Calculated properties

CHGNet 0.3.0 (machine-learned potential) predicts that Hg5S3SeTe (R3m) (-3% biaxial strain in the (0001) plane) has an E(ε) − E(0) of 7.015 meV/atom and a mean in-plane normal stress in the tension-positive convention of -1.246 GPa. DFT-r2SCAN predicts that ordered Cd0.5Zn0.5Se0.5S0.5 (#25) (-2% biaxial strain parallel to (001)) has an E(ε) − E(0) of 3.937 meV/atom and a mean in-plane normal stress in the tension-positive convention of -1.348 GPa. DFT-PBE gives SrHF (#216) (+1.5% biaxial strain parallel to (001)) an E(ε) − E(0) of 2.357 meV/atom and a mean in-plane normal stress in the tension-positive convention of 1.463 GPa. DFT-PBEsol predicts that Ta2O5 (Pmm2) (+3% biaxial strain in the (001) plane, other dimensions held) has an E(ε) − E(0) of 30.66 meV/atom and a mean in-plane normal stress in the tension-positive convention of 13.13 GPa.